Simulation summary

* CoNiSi4 in P4/mmm, -0.8% uniaxial strain along [100]: GFN1-xTB (tight binding) volume per atom 14 Å3/atom